Computed values

Compound; Space group; Method; Result
NiAlTe; R3m, #160; r²SCAN+rVV10; "imaginary part of the interband dielectric function at 0.5 eV 2.1; imaginary part of the interband dielectric function at 0.75 eV 0.62; imaginary part of the interband dielectric function at 1 eV 0.55; imaginary part of the interband dielectric function at 1.25 eV 0.89; imaginary part of the interband dielectric function at 1.5 eV 12; imaginary part of the interband dielectric function at 2 eV 15"
NbPtTe5; Cmcm, #63; r²SCAN+rVV10; "imaginary part of the interband dielectric function at 3 eV 13; imaginary part of the interband dielectric function at 5 eV 7.4"
RbHg2ScF8; P-1, #2; DFT-r2SCAN; electron band mass 0.74 m₀
InPS4; P-1, #2; r²SCAN+rVV10; "⟨V_Bader⟩(In) 16.0 Å^3; ⟨V_Bader⟩(P) 10.3 Å^3; ⟨V_Bader⟩(S) 28.2 Å^3"